Simulation summary

r²SCAN + harmonic transition-state theory run on an O vacancy near the interface of monoclinic HfO2(001) on amorphous SiO2, 0.5 Å into the monoclinic HfO2 from interface 2, total charge +2, reaction: H in the O vacancy + H on a nearby anion → the vacancy + H2 (remark: one path at one site in one model; an end point may not be fully relaxed; more than one step, with one saddle converged; only H's modes are counted, with one too many at the saddle; no tunnelling; not checked against measurements) finished: hydrogen-to-deuterium isotope effect on the backward reaction rate at 125 °C = 0.9, hydrogen-to-deuterium isotope effect on the backward reaction rate at 400 °C = 1.0
r²SCAN + harmonic transition-state theory run on Si dangling bond back-bonded to three Si atoms near the HfO2/Si(001) interface, 0.7 Å into the Si from interface 2, the lower (001) face of Si against HfO2, total charge 0, reaction: Si• + H2S → Si-SH + H (remark: one path at one site in one model; a route with other bond changes is lower; the released atom ends up bonded, not free; only H's modes are counted; no tunnelling; not checked against measurements) finished: hydrogen-to-deuterium isotope effect on the backward reaction rate at 125 °C = 2.0, hydrogen-to-deuterium isotope effect on the backward reaction rate at 400 °C = 1.6
r²SCAN + harmonic transition-state theory run on regular O atom near the interface of SiO2 on Si0.75Ge0.25(001) strained to Si, 0.5 Å into the amorphous SiO2 from interface 2, total charge +1, reaction: H in a bond of the channel → H on the interface's O (remark: one path at one site in one model; an end point may not be fully relaxed; only H's modes are counted; no tunnelling; not checked against measurements) finished: hydrogen-to-deuterium isotope effect on the backward reaction rate at 125 °C = 5.2, hydrogen-to-deuterium isotope effect on the backward reaction rate at 400 °C = 2.6